{"formula": "Sn3Hg3Dy2", "sg": "Pmmm", "xc": "DFT (PBEsol)", "resistivity of a square wire of width 8 nm at 300 K [micro-ohm cm]": 35.9}
{"formula": "ZrHf2C2", "sg": "C2/m", "xc": "DFT (PBEsol)", "resistivity of a square wire of width 8 nm at 300 K [micro-ohm cm]": 31.6}
{"formula": "Rh5BaAs3", "sg": "Cmcm", "xc": "DFT (PBEsol)", "resistivity of a square wire of width 8 nm at 300 K [micro-ohm cm]": 102.5}
{"formula": "SnTi2Si3", "sg": "Pmmn", "xc": "DFT (PBEsol)", "resistivity of a square wire of width 8 nm at 300 K [micro-ohm cm]": 42.5}
{"formula": "Zr3C2N", "sg": "P-3m1", "xc": "DFT (PBEsol)", "resistivity of a square wire of width 8 nm at 300 K [micro-ohm cm]": 27.6}
{"formula": "AuPt6Sb", "sg": "Fm-3m", "xc": "DFT (PBEsol)", "resistivity of a square wire of width 8 nm at 300 K [micro-ohm cm]": 41.6}
{"formula": "InTi2C MAX phase", "xc": "DFT (PBEsol)", "resistivity of a square wire of width 8 nm at 300 K [micro-ohm cm]": 18.3}
{"formula": "B2 AgMg", "xc": "DFT (PBEsol)", "resistivity of a square wire of width 8 nm at 300 K [micro-ohm cm]": 12.8}
{"formula": "GaRhZr4", "sg": "I422", "xc": "DFT (PBEsol)", "resistivity of a square wire of width 8 nm at 300 K [micro-ohm cm]": 48.1}
{"formula": "C15 LaNi2", "sg": "Fd-3m", "xc": "DFT (PBEsol)", "resistivity of a square wire of width 8 nm at 300 K [micro-ohm cm]": 39.2}
{"formula": "Heusler ScPd2Al", "sg": "Fm-3m", "xc": "DFT (PBEsol)", "resistivity of a square wire of width 8 nm at 300 K [micro-ohm cm]": 27.0}
{"formula": "gamma-molybdenum monocarbide", "xc": "DFT (PBEsol)", "resistivity of a square wire of width 8 nm at 300 K [micro-ohm cm]": 19.2}
{"formula": "Zr5TaC6", "sg": "C2/m", "xc": "DFT (PBEsol)", "resistivity of a square wire of width 8 nm at 300 K [micro-ohm cm]": 39.5}
{"formula": "scandium monogermanide (ScGe)", "sg": "Cmcm", "xc": "DFT (PBEsol)", "resistivity of a square wire of width 8 nm at 300 K [micro-ohm cm]": 15.4}
{"formula": "Y2MgAg3", "sg": "P-3m1", "xc": "DFT (PBEsol)", "resistivity of a square wire of width 8 nm at 300 K [micro-ohm cm]": 78.4}
{"formula": "Er3CSe2", "sg": "Immm", "xc": "DFT (PBEsol)", "resistivity of a square wire of width 8 nm at 300 K [micro-ohm cm]": 60.7}
{"formula": "LiHf3Te6", "sg": "P-3m1", "xc": "DFT (PBEsol)", "resistivity of a square wire of width 8 nm at 300 K [micro-ohm cm]": 71.7}
{"formula": "DyCd2", "sg": "P6/mmm", "xc": "DFT (PBEsol)", "resistivity of a square wire of width 8 nm at 300 K [micro-ohm cm]": 22.1}